First-principles data

MnCp2 adsorbed on α-cristobalite SiO2(101) with 4.9 single silanols per nm², molecular adsorption, coverage 0.61 nm⁻² by ωB97M-V//r2SCAN+rVV10 (remark: the same calculation in r2SCAN+rVV10 missed its lab check) -> energy of adsorption, negative when adsorption is favorable -0.89 eV
adsorbed H2Se on a bare α-Al2O3 (0001) surface, molecular adsorption, coverage 0.73 nm⁻² by RPBE-D3//r2SCAN+rVV10 (remark: not checked against measurements; at best metastable, as a reacted form is lower in r2SCAN+rVV10) -> energy of adsorption, negative when adsorption is favorable -0.92 eV
RuH2(PF3)4 adsorbate on Ru(0001) by optB88-vdW//rev-vdW-DF2 (remark: the same calculation in rev-vdW-DF2 missed its lab check; an adsorbed state has a lower form, perhaps behind a barrier; some starts fell apart, so it may be short-lived) -> E_ad (negative = bound) -0.89 eV, E_form using solid Ru and HF, PH3 and H2 gases as references -9.15 eV
WCl5 on clean anatase TiO2(101), molecular adsorption, coverage 0.86 nm⁻² by r2SCAN+rVV10 (remark: not checked against measurements) -> energy of adsorption, negative when adsorption is favorable -2.22 eV